First-principles data

We ran rev-vdW-DF2 on Pt6 on S-deficient monolayer MoS2 (freestanding, one S vacancy per 16 top S sites) (most favorable adsorption geometry found, cluster unreacted with the surface) (remark: the same calculation in r2SCAN+rVV10 missed its lab check) and found that its energy per atom above the bulk-metal reference is 1.33 eV.

When cluster of 6 Co atoms on Cu(100) (most favorable adsorption geometry found, cluster unreacted with the surface) is calculated with r2SCAN+rVV10 (remark: this method missed its lab check; the reference is hcp Co, though this method puts fcc lower), the energy per atom above the bulk-metal reference is 0.96 eV.

We ran rev-vdW-DF2 on a 3-atom Co cluster on bare monoclinic HfO2(-111) (lowest form found, unreacted with the surface) (remark: the same calculation in r2SCAN+rVV10 missed its lab check) and found that its energy per atom above the bulk-metal reference is 2.08 eV and its Eb = (E_slab + n E_atom − E_cluster/slab)/n is 3.09 eV.

We ran PBEsol on a cluster of 3 W atoms on Si(100)-(2×1) whose dimers each bear one NH2 group and one H atom, with the NH2 groups confined to one side of the row (lowest-energy configuration found, surface reaction allowed) (remark: the same calculation in r2SCAN+rVV10 missed its lab check; an atom lies within the surface; it reacts with the surface, and a lower structure may well be missing) and found that its energy per atom above the bulk-metal reference is 2.25 eV and its Eb = (E_slab + n E_atom − E_cluster/slab)/n is 6.89 eV.

We ran PBEsol on a 4-atom Au cluster on bare Ti-terminated TiN(111) (most favorable adsorption geometry found, cluster unreacted with the surface) (remark: the same calculation in r2SCAN+rVV10 missed its lab check; the slab's magnetism may be an artefact) and found that its energy per atom above the bulk-metal reference is -0.87 eV, its Eb = (E_slab + n E_atom − E_cluster/slab)/n is 4.61 eV and its fragmentation energy into adsorbed clusters of 2 and 2 atoms is 0.15 eV.

When Pd_4 cluster on monolayer WSe2 (most favorable adsorption geometry found, cluster unreacted with the surface) is calculated with r2SCAN+rVV10 (remark: this method missed its lab check; this method wrongly makes the bulk metal magnetic), the energy per atom above the bulk-metal reference is 1.84 eV.

We ran r2SCAN+rVV10 on a supported Pd_6 cluster on hydroxylated α-Al2O3(0001) at a bridging-OH density of 15.3 nm⁻² (most favorable adsorption geometry found, cluster unreacted with the surface) (remark: this method missed its lab check; this method wrongly makes the bulk metal magnetic) and found that its energy per atom above the bulk-metal reference is 1.85 eV.

We ran PBEsol on Ta_6 cluster on α-cristobalite SiO2(101) with 4.9 single silanols per nm² (most favorable adsorption geometry found, cluster unreacted with the surface) (remark: the same calculation in r2SCAN+rVV10 missed its lab check; may include a change of the surface itself; rests on an intact structure that is metastable against reacting with the surface; a cluster changed between flat and heaped in this method; the flat form isn't level) and found that its energy per atom above the bulk-metal reference is 2.98 eV, its Eb = (E_slab + n E_atom − E_cluster/slab)/n is 5.95 eV, its fragmentation energy into adsorbed clusters of 4 and 2 atoms is 6.24 eV and its fragmentation energy into adsorbed clusters of 3 and 3 atoms is 7.29 eV.